| Formula | Symmetry | System | Theory | Result |
|---|---|---|---|---|
| ordered NaLi₂As₀.₅Sb₀.₅ | Pmm2 | - | DD-r2SCANH | calculated smallest direct gap 1.409 eV |
| ordered In₀.₆Ga₀.₂Al₀.₂N | R3m | - | vdW-DF3-opt2 | calculated smallest direct gap 0.212 eV |
| ordered LiIn₀.₅Ga₀.₅Se₂ | I4̄ | - | PBEsol+D3(BJ) | calculated smallest direct gap 1.933 eV |
| FeRu₃Ga₁₂ | Amm2 | (001) in-plane biaxial strain of +3.6%, no out-of-plane cell relaxation | DFT-LDA | calculated smallest direct gap 0.382 eV |
| KNa₂POS₃ | Cm | P = 1.5 GPa | r2SCAN meta-GGA | calculated smallest direct gap 3.543 eV |
| CdHg2ZnTeS3 | Amm2 | +4.5% shear strain between [010] and [001] | HSE06 hybrid DFT | calculated smallest direct gap 0.885 eV; energy relative to the unstrained cell 4.987 meV/atom; shear stress 1.335 GPa |
| B₃N₂As | I4̄m2 | ε_[001] = -3.6%, uniaxial | PBEsol+D3(BJ) | calculated smallest direct gap 1.041 eV |
| 1T-HfS2 | P-3m1 | - | DFT-LDA | calculated smallest direct gap 1.725 eV |